r2SCAN meta-GGA run on orthorhombic CuBSe2 (space group Pna21) finished: formation energy relative to the convex hull = 44 meV/atom, atomisation energy per atom = 3.97 eV atom⁻¹, volumetric mass density = 5.69 g/cc
r2SCAN meta-GGA run on monoclinic ordered Cs0.5K1.5MgSn (space group Pm) finished: shortest Mg–Sn distance = 2.78 Å, shortest K–Sn distance = 3.76 Å, nearest-neighbour K–K distance = 3.85 Å, shortest Cs–K distance = 3.86 Å
r²SCAN+rVV10 shifted to the HSE06 gap run on RbKIn2Te4 (space group I422) finished: ordinary refractive index at 589 nm = 2.80, index of refraction for c-polarized light (589 nm) = 3.15
r2SCAN meta-GGA run on Ni2PtZn (space group P4/mmm) finished: magnetisation μ0M = 0.33 T, degree of spin polarisation at the Fermi energy = -60 %
r2SCAN meta-GGA run on tetragonal Pd9Ti2Y (space group P4/mmm) finished: 450 nm reflectance = 56 %, 550 nm reflectance = 61 %, 633 nm reflectance = 66 %, 650 nm reflectance = 66 %
r2SCAN meta-GGA run on cubic Zr3HfO (space group Pm-3m) finished: formation energy per atom = -1.18 eV atom⁻¹
r2SCAN meta-GGA run on orthorhombic KNH2SO3 (space group Pbcm) finished: mh* (∥ b) = 3.1 m_0, a-axis hole effective mass = 5.2 m_0, effective hole mass along the crystallographic c axis = 18 m_0
r2SCAN meta-GGA run on monoclinic Sn2In5Mg5 (space group C2/m) finished: plasma frequency = 6.87 eV, rms Fermi velocity ⟨v_F²⟩^(1/2) = 10.8 ×10⁵ m/s, ρ0λ product = 11.9 ×10⁻¹⁶ Ω m², min. plasma freq. = 6.54 eV, max. plasma freq. = 7.29 eV, figure of merit ρλ along the optimal transport axis = 10.4 ×10⁻¹⁶ Ω m²
r²SCAN+rVV10 run on monoclinic PtCOI2 (space group C2/c) finished: formation energy relative to the convex hull = 115 meV/atom, atomisation energy per atom = 4.33 eV atom⁻¹, volumetric mass density = 5.62 g/cc, E_form (SOC) = -0.389 eV atom⁻¹
r2SCAN meta-GGA run on monoclinic Zn3CoHf (space group P21/m) finished: hyperbolic bandwidth = 0.00 eV, average interband ε₂ between 800 and 2500 nm = 46
r2SCAN meta-GGA run on CaYIr2Ge4 (space group Immm) finished: shortest Ir–Ge distance = 2.45 Å, nearest-neighbour Ge–Ge distance = 2.46 Å, shortest Ca–Ge distance = 2.93 Å, shortest Y–Ir distance = 3.13 Å
HSE06 hybrid DFT run on rhombohedral AcCsPo2 (space group R-3m) finished: computed band-gap energy = 2.21 eV